{"formula": "SiOCH, modeled as methylated amorphous SiO2 with 2.8 Si-CH3 and 1.4 OH per nm²", "case": "reaction O-H* + SiMe3(NEt2) → O-SiMe3* + HNEt2 (SiMe3(NEt2) = (diethylamino)trimethylsilane), surface cell area 1.45 nm²", "xc": "HSE06-D3(BJ)//r²SCAN+rVV10", "remark": "r2SCAN+rVV10 missed its lab check on barriers; one patch of a glass that a learned potential made; the slab may have a lower form", "activation barrier from the adsorbed state [eV]": 0.51, "apparent activation energy relative to the separated reactants [eV]": -0.41}